DFT results

## bare β-Ga2O3(010), Ga atom (in C2H6Ga; bonded to 2 C, and to 2 O of the surface) of reacted GaMe3 (split into C2H6Ga (on O) and CH3 (on Ga)), coverage 0.73 per nm²
HSE06 ΔSCF on r2SCAN+rVV10 geometries results
remark: its lab check passed, but had no case like this; the surface is metastable, as it has a lower form; other products may be lower
Ga 2p3/2 CLS relative to the substrate component: -0.28 eV

## a-InGaZnO₄ with OH coverage of 6.9 nm⁻², surface Ga atom (bonded to 3 O, and to O of the adsorbate; 0.9 Å below the adsorbate-free surface's top heavy atom) beside the adsorbed product of the step O-H* + O-AlMe(OiPr)* → (O)2Al(OiPr)* + CH4 (earlier: AlMe2(OiPr) monomer binds at O-H and loses Me as CH4), adsorbed at an areal density of 0.86/nm²
r2SCAN ΔSCF on r2SCAN+rVV10 geometries results
remark: its lab check passed, but had no case like this; one small patch, and a learned potential made the glass; the surface is metastable, as it has a lower form; the product may have lower forms
Ga 2p3/2 CLS relative to the substrate component: 1.02 eV
initial-state component of the Ga 2p3/2 binding energy shift with respect to the substrate line: 0.55 eV
screening component of the substrate-referenced gallium 2p3/2 binding-energy shift: 0.47 eV

## bare GaAs(110) surface, surface Ga atom (bonded to 3 As, and to O of the adsorbate; 0.5 Å below the adsorbate-free surface's top heavy atom) beside intact adsorbed H2O, adsorbed at an areal density of 0.74/nm²
PBEsol ΔSCF on r2SCAN+rVV10 geometries results
remark: its lab check passed, but had no case like this
Ga 2p3/2 CLS relative to the substrate component: 0.19 eV

## bare GaN(10-10) surface, surface Ga atom (bonded to 3 N, and to C of the adsorbate; 0.2 Å above the adsorbate-free surface's top heavy atom) beside reacted Pt(MeCp)Me3 (split into C8H13Pt (on Ga and N) and CH3 (on Ga)), adsorbed at an areal density of 1.01/nm²
PBEsol ΔSCF on r2SCAN+rVV10 geometries results
remark: its lab check passed, but had no case like this; other products may be lower
Ga 2p3/2 CLS relative to the substrate component: -0.06 eV